Calculations on the reaction O-H* + RuCp2 → O-Ru(C5H5)* + CpH (RuCp2 = bis(cyclopentadienyl)ruthenium) at a full inhibitor layer of acetic acid (bound by AcOH + OH* → C2H3O2* + H2O; 3.4 per nm²) on OH-terminated amorphous SiO2 (4.1 OH nm⁻²) (1.45 nm² of surface per supercell) with optB88-vdW//r²SCAN+rVV10 (remark: not checked against measurements; an unconfirmed saddle; one patch of a glass that a learned potential made; the slab has a lower form) yield an apparent activation energy relative to the separated reactants of 2.29 eV, a barrier height measured from the adsorbed state of 3.15 eV and a shift of the transition-state energy by the inhibitor, inhibited less uninhibited surface, each at its best site of 2.04 eV. Calculations on an O atom (bonded to 1 In, 2 Ga and 1 Zn; to 1 In and 2 Ga without the defect; 2.91 Å from the defect) at interstitial H (charge -1; as H on metal; nearest metals Zn at 1.7 Å, In at 1.9 Å, Zn at 2.7 Å, In at 2.9 Å and Ga at 3.3 Å) in amorphous form of InGaZnO4 with LAK on r²SCAN geometries (remark: such values missed their lab check; a learned potential made the glass; usually not the lowest form at this charge; includes a lasting rearrangement of the glass) yield an electric quadrupole coupling constant C_Q of the O-17 nucleus of 3.87 MHz.